First-principles data

isolated Pt adatom at a close-packed step edge of Cu(100) by GGA-PBEsol (remark: the same calculation in r2SCAN+rVV10 missed its lab check on metal adatoms) -> ΔE_ads at the bottom of the step, from the free atom (negative for exothermic adsorption) -6.127 eV
Rh/Rh(111), single adatom at a B-type step with alternating Rh and Zn edge atoms by GGA-PBEsol (remark: the same calculation in r2SCAN+rVV10 missed its lab check on metal adatoms; the adatom is metastable, as it's lower once it enters or rearranges the surface; the added element's arrangement is assumed) -> ΔE_ads at the bottom of the step, from the free atom (negative for exothermic adsorption) -5.859 eV